Calculated properties

| compound | space group | method | theoretical band gap [eV] |
|---|---|---|---|
| rhombohedral Lu2CBr2 | #166 | HSE06 | 1.6 |
| monoclinic TlPaOCl4 | #12 | DD-RSH-CAM with spin-orbit coupling | 5.5 |
| TaNS | Pmmn | HSE06 | 1.6 |
| hexagonal RbZn(CO3)F | #174 | DD-r2SCANH with spin-orbit coupling | 8.9 |